| crystal | system | theory | remark | result |
|---|---|---|---|---|
| Al at the Σ3 (112)[1-10] symmetric tilt grain boundary of bcc Mo | one solute atom per 0.73 nm² | GGA-PBEsol | only its sign in r2SCAN was checked against measurements | Rice-Wang strengthening energy per solute atom (positive = strengthening, negative = embrittling), solute in its most stable site on either fracture surface -0.83 eV |
| Cl on the Co site at the coincidence interface between B20 CoSi(001) and Ti-terminated TiN(111) | one solute atom per 1.15 nm², matched at 6:15 surface cells, rotated by 0°, TiN strained by 1.5% and -2.4% | RPBE | the same calculation in r2SCAN missed its lab check; an idealized interface, with no sites tried inside the TiN; the interface was relaxed in a higher electronic state; the conductor would break within itself first | Rice-Wang change in work of separation per solute atom, solute on the CoSi fracture surface (negative if embrittling) -3.76 eV |
| W-for-Rh substitution at the Σ5 (310)[001] symmetric tilt grain boundary in RhAl of CsCl type | one solute atom per 0.84 nm² | GGA-PBEsol | not checked against measurements | effect of solute on work of separation, per solute atom, Rice-Wang (positive = cohesion-enhancing, negative = embrittling), without solute rearrangement to other surface sites 1.58 eV |
| C solute atom at the Σ3 (112) symmetric tilt grain boundary about [1-10] in fcc Ir | one solute atom per 0.72 nm² | RPBE | only its sign in r2SCAN was checked against measurements | Rice-Wang strengthening energy per solute atom (positive = strengthening, negative = embrittling), solute in its most stable site on either fracture surface -1.40 eV |
| P_Cu at the metastable Σ5 (310)[001] STGB in θ-CuAl2 | one solute atom per 0.91 nm² | RPBE | not checked against measurements | Rice-Wang strengthening energy per solute atom (positive = strengthening, negative = embrittling), solute in its most stable site on either fracture surface -0.53 eV |
| C at the coincidence interface of Rh(111) with bcc Ta(110) | one solute atom per 0.75 nm², matched at 6:5 surface cells, rotated by 19.5°, Ta strained by -0.4% and -2.4% | RPBE | the same calculation in r2SCAN missed its lab check; an idealized interface, with no sites tried inside the Ta; the conductor would break within itself first | Rice-Wang change in cleavage work per impurity atom (negative when embrittling), impurity left on the Ta side of the cleaved interface -1.10 eV |
| Cl on a Ru site at the Σ7 (321)[-111] symmetric tilt grain boundary of CsCl-structured RuAl | one solute atom per 1.00 nm² | GGA-PBEsol | not checked against measurements | effect of solute on work of separation, per solute atom, Rice-Wang (positive = cohesion-enhancing, negative = embrittling), without solute rearrangement to other surface sites -2.71 eV |
| Cl substituting for Si at the coincidence interface of Si-terminated CoSi2(111) with bcc Ta(110) | one solute atom per 1.22 nm², matched at 5:8 surface cells, rotated by 24.7°, Ta strained by 0.5% and -1.5% | RPBE | the same calculation in r2SCAN missed its lab check; an idealized interface, with no sites tried inside the Ta; the conductor would break within itself first | Rice-Wang change in work of separation per solute atom, solute on the CoSi2 fracture surface (negative if embrittling) -2.62 eV |
| P_Si substitutional defect at the (112) symmetric [1-10]-tilt grain boundary in C11b WSi2 | one solute atom per 0.82 nm² | RPBE | not checked against measurements | Rice-Wang strengthening energy per solute atom (positive = strengthening, negative = embrittling), solute in its most stable site on either fracture surface -0.43 eV |
| silicon on Al sites in the NiAl(110) / Ta-terminated WC-type TaN(0001) coincidence interface | one solute atom per 1.51 nm², matched at 13:20 surface cells, rotated by 16.1°, TaN strained by 1.5% and -0.6% | RPBE | the same calculation in r2SCAN missed its lab check; an idealized interface, with no sites tried inside the TaN; the conductor would break within itself first | Rice-Wang change in work of separation per solute atom, solute on the NiAl fracture surface (negative if embrittling) 0.43 eV |
| silver at the Σ9 (221)[1-10] symmetric tilt grain boundary in fcc copper | one solute atom per 0.77 nm² | GGA-PBEsol | only its sign in r2SCAN was checked against measurements | effect of solute on work of separation, per solute atom, Rice-Wang (positive = cohesion-enhancing, negative = embrittling), without solute rearrangement to other surface sites -0.29 eV |
| hcp Ru (10-11)[1-210] symmetric tilt grain boundary containing W | one solute atom per 0.66 nm² | r²SCAN | only its sign was checked against measurements | effect of solute on work of separation, per solute atom, Rice-Wang (positive = cohesion-enhancing, negative = embrittling), without solute rearrangement to other surface sites 0.51 eV; W_sep(segregated) − W_sep(clean), as-cleaved solute position 0.12 J/m² |
| O at the Cu/TiN coincidence phase boundary with (111) planes facing each other and N-terminated TiN | one solute atom per 0.66 nm², matched at 4:3 surface cells, rotated by 30°, TiN strained by -2.4% and -2.4% | RPBE | the same calculation in r2SCAN missed its lab check; an idealized interface, with no sites tried inside the TiN | Rice-Wang change in cleavage work per impurity atom (negative when embrittling), impurity left on the Cu side of the cleaved interface -1.37 eV |
| N at the coincidence interface of Ru(0001) with bcc Ta(110) | one solute atom per 0.76 nm², matched at 6:5 surface cells, rotated by 19.5°, Ta strained by 0.2% and -1.8% | r²SCAN | this method missed its lab check; an idealized interface, with no sites tried inside the Ta; the conductor would break within itself first | Rice-Wang change in cleavage work per impurity atom (negative when embrittling), impurity left on the Ru side of the cleaved interface 0.72 eV; change in ideal work of separation per area, solute remaining on the Ru surface 0.15 J/m² |
| F at the coincidence interface of Cu(111) with Ta-terminated WC-type TaN(0001) | one solute atom per 0.66 nm², matched at 4:3 surface cells, rotated by 30°, TaN strained by -0.6% and -0.6% | GGA-PBEsol | the same calculation in r2SCAN missed its lab check; an idealized interface, with no sites tried inside the TaN; the two sides sheared, so it depends on the coverage; the conductor would break within itself first | Rice-Wang change in cleavage work per impurity atom (negative when embrittling), impurity left on the Cu side of the cleaved interface -1.70 eV |
| O at the Ru/TiN coincidence phase boundary, (0001) plane of Ru against the Ti-terminated (111) plane of TiN | one solute atom per 1.01 nm², matched at 16:13 surface cells, rotated by 13.9°, TiN strained by 0.3% and 0.3% | GGA-PBEsol | the same calculation in r2SCAN missed its lab check; an idealized interface, with no sites tried inside the TiN; the conductor would break within itself first | Rice-Wang change in work of separation per solute atom, solute on the TiN fracture surface (negative if embrittling) -3.05 eV |
| Ti substituting for Co at the coincidence interface of Si-terminated CoSi2(111) with Ta-terminated WC-type TaN(0001) | one solute atom per 0.86 nm², matched at 7:12 surface cells, rotated by 10.9°, TaN strained by -2.2% and -2.2% | RPBE | the same calculation in r2SCAN missed its lab check; an idealized interface, with no sites tried inside the TaN; the conductor would break within itself first | Rice-Wang change in work of separation per solute atom, solute on the TaN fracture surface (negative if embrittling) 1.35 eV |
| P substituting for Sc at the Σ5 (310)[001] symmetric tilt grain boundary in L1_2-Al3Sc | one solute atom per 1.06 nm² | r²SCAN | not checked against measurements | Rice-Wang strengthening energy per solute atom (positive = strengthening, negative = embrittling), solute in its most stable site on either fracture surface -1.04 eV; segregation-induced change in ideal work of fracture per unit area, solute at its most stable site on either fracture surface -0.16 J/m²; E_seg^FS (substitutional in bulk Al3Sc → lowest-energy site on either fracture surface, negative = bound) -2.63 eV |
| N at the Ru(0001)/β-Si3N4(0001) coincidence interface | one solute atom per 1.58 nm², matched at 25:3 surface cells, rotated by 30°, Si3N4 strained by 2.6% and 2.6% | RPBE | the same calculation in r2SCAN missed its lab check; an idealized interface, with no sites tried inside the Si3N4 | Rice-Wang change in cleavage work per impurity atom (negative when embrittling), impurity left on the Ru side of the cleaved interface -0.84 eV |
| Al substituting for Ti at the coincidence interface of C54 TiSi2(001) with Ru(0001) | one solute atom per 0.79 nm², matched at 1:3 surface cells, rotated by 29.9°, Ru strained by 2% and 1.4%, with a the shortest axis and c the longest | RPBE | the same calculation in r2SCAN missed its lab check; an idealized interface, with no sites tried inside the Ru; the conductor would break within itself first | Rice-Wang change in cleavage work per impurity atom (negative when embrittling), impurity left on the Ru side of the cleaved interface -0.40 eV |
| F segregant at the N-terminated Rh(111)/WC-type TaN(0001) coincidence interface | one solute atom per 1.00 nm², matched at 16:13 surface cells, rotated by 13.9°, TaN strained by 1.5% and 1.5% | GGA-PBEsol | the same calculation in r2SCAN missed its lab check; an idealized interface, with no sites tried inside the TaN; the fracture surfaces are metastable | Rice-Wang change in work of separation per solute atom, solute on the TaN fracture surface (negative if embrittling) -4.97 eV |
| Cl substituting for Mo at the metastable form of the coincidence interface of tetragonal MoSi2(110) with O-terminated α-quartz SiO2(0001) | one solute atom per 1.59 nm², matched at 9:7 surface cells, rotated by 19°, SiO2 strained by 4.4% and 4% | r²SCAN | this method missed its lab check; an idealized interface, with no sites tried inside the SiO2; the partner has distorted; the clean interface may be only metastable; a lower, rearranged form isn't counted; the host has moments that may be an artifact; the conductor would break within itself first; the fracture surfaces are metastable; the bare oxygen-rich face may have a lower form | Rice-Wang change in work of separation per solute atom, solute on the MoSi2 fracture surface (negative if embrittling) -1.32 eV; solute effect on work of separation, ΔW_sep per unit area, solute on the MoSi2 cleavage surface -0.13 J/m² |
| As substituting for Si at the coincidence interface of B20 CoSi(001) with O-terminated α-quartz SiO2(0001) | one solute atom per 1.54 nm², matched at 8:7 surface cells, rotated by 0°, SiO2 strained by 2.9% and 1.8% | RPBE | the same calculation in r2SCAN missed its lab check; an idealized interface, with no sites tried inside the SiO2; the partner has distorted; the host has moments that may be an artifact; the interface was relaxed in a higher electronic state; the conductor would break within itself first; the fracture surfaces are metastable; the bare oxygen-rich face may have a lower form | Rice-Wang change in work of separation per solute atom, solute on the CoSi fracture surface (negative if embrittling) -1.27 eV |
| S substituting for Si at the (114)[1-10] symmetric tilt grain boundary in C11b MoSi2 | one solute atom per 0.81 nm² | r²SCAN | not checked against measurements; the host has moments that may be an artifact; the fracture surfaces are metastable | Rice-Wang strengthening energy per solute atom (positive = strengthening, negative = embrittling), solute in its most stable site on either fracture surface -1.99 eV; segregation-induced change in ideal work of fracture per unit area, solute at its most stable site on either fracture surface -0.39 J/m²; E_seg^FS (substitutional in bulk MoSi2 → lowest-energy site on either fracture surface, negative = bound) -3.32 eV |